NiAl₂GeO₆ in No. 146 by r2SCAN+U -> formation energy -2.50 eV per atom
LiIrB in P63/mmc, no spin by r²SCAN -> bulk modulus 97 GPa
NaNiRuO4 in Pm by r2SCAN+U -> mass density 4.90 g/cc, formation energy ΔE_cp relative to the most competing phases 56 meV atom⁻¹, N(E_F) 0.10 per eV per atom
Lu₂Ag₂OSe₃ in No. 4 by r2SCAN+D4 -> mass density 8.12 g/cc